wurtzite zinc oxide [#186], defect pair of lithium at the zinc position and copper at the zinc position, charge 0, spin 1, about Cs symmetry, nucleus: Zn with 4 O at 1.96 to 2.01 Å, 3.3 Å from the atom with the most spin, mean of 2 alike; HSE; ⁶⁷Zn electric quadrupole coupling e²qQ/h 8.72 MHz; ηQ 0.19; net spin within the atom's Voronoi cell 0.001 electrons; Ns↑ − Ns↓ in the atom's PAW sphere -0.001 electrons; net p-electron spin within the atom's projector augmented-wave sphere -0.001 electrons; d-orbital spin population in the atom's PAW sphere 0.004 electrons